First-principles data

GaP, temperature: 300, mass of: P, mass: 74.9 by Boltzmann equation in the hybrid HSE06, with P's mass set to 74.9 → orientationally averaged κph at T = 300 K from the BTE with HSE06 force constants and an artificial mass for one element 58.04 W/(m K), lattice thermal conductivity along the most conductive direction at 300 K from the Boltzmann transport equation (HSE06, atomic mass of one element changed) 58.04 W/(m K), smallest eigenvalue of κ_lat (HSE06, phonon BTE, T = 300 K, one element's mass altered) 58.04 W/(m K), lattice thermal conductivity anisotropy ratio κ_max/κ_min at 300 K (BTE, HSE06, one element's mass changed) 1.00, directionally averaged lattice thermal conductivity of the isotopically pure crystal at 300 K from the Boltzmann transport equation using HSE06, with an altered atomic mass for one element 60.13 W/(m K), mean relative phonon linewidth at 300 K (BTE, HSE06, one element's mass changed) 0.32 %
monoclinic Tl3CuO2 (P2_1/c) by r²SCAN+U → atomic volume 23 Å3/atom
orthorhombic Hf2TiPt2AuZn3 (Cmcm) by PBEsol → bulk modulus K 163 GPa
monoclinic Lu2O3 (C2/c) by HSE06 → net magnetization 0.0 Bohr magnetons per atom